DFT results

BeZnS2 (space group I-42d)
functional: DFT-r2SCAN
mean electron effective mass: 0.39 electron masses

Rb2PdCdHgCl8 (space group Cm)
functional: DFT-r2SCAN
mean electron effective mass: 2.75 electron masses

Cs2KIrO6 (space group Fm-3m)
functional: DFT-r2SCAN
mean electron effective mass: 1.21 electron masses

Mg2ZnAsClI2 (space group Pm)
functional: DFT (LDA)
mean electron effective mass: 0.21 electron masses

Ba2C3 (space group Pnnm)
functional: DFT-r2SCAN
mean electron effective mass: 0.86 electron masses

Mg2TaN3 (space group C2/m)
functional: optB86b-vdW
mean electron effective mass: 0.40 electron masses

FrLiHgTeSe (space group C2221)
functional: DFT-PBEsol
mean electron effective mass: 0.10 electron masses

Au3NbSeS2Te (space group Cm)
functional: HISS
mean electron effective mass: 0.34 electron masses

Ag2Al2Se2TeS (space group P1)
functional: DFT-r2SCAN
mean electron effective mass: 0.19 electron masses

AgLiSn2Br6 (space group R3)
functional: DFT-r2SCAN
mean electron effective mass: 0.93 electron masses

CuIrGeS4 (space group Imma)
functional: optB88-vdW
mean electron effective mass: 0.43 electron masses

Rb2TlTaSe4 (space group I-42m)
functional: DFT-r2SCAN
mean electron effective mass: 1.05 electron masses